First-principles data

LC-ωPBE-D3(BJ)/SMD//B3LYP-D4 predicts that the reaction of the F⁻ anion with the silicon nitride model compound Si(NH₂)(OH)₂-N(SiH₃)₂ to break the Si–N bond under aqueous conditions (3 extra explicit H2O, [etchant] = 1 M, associative pathway) (remark: this method missed its lab check; ωB97M-V's Si-N barriers are far below those from measured etch rates) has a Δ‡G at 25 °C (greatest increase from the reactants or any preceding local minimum) of 93.2 kJ/mol and a log10 of the reaction rate per bond in 1/s from the Eyring equation at 25 °C with 1 M etchant of -3.5. DLPNO-CCSD(T)/CBS//B3LYP-D4 plus ωB97M-V/SMD solvation gives the aqueous Si(OSiH₃)₂F-OSiH₃ + HF + H₃O⁺ reaction (Si–O cleavage, SiO₂ cluster model) (extra explicit H2O: 3, etchant: 1 mol/L, preassociated, mechanism: associative) (remark: this method missed its lab check) a Δ‡G at 25 °C (greatest increase from the reactants or any preceding local minimum) of 76.2 kJ/mol and a log10 of the per-bond transition state theory rate in s⁻¹ at 25 °C with 1 M preformed etchant complex of -0.5.